- CdTe, (110) film, about 9 Å thick, with Se for the outermost Te: PBE calculated E_g (direct) 1.112 eV
- ordered Bi2S0.5Se1.5Te [C2/m], two-dimensional (2D) nanosheet, 1L nanosheet: optB86b-vdW EA 4.9 eV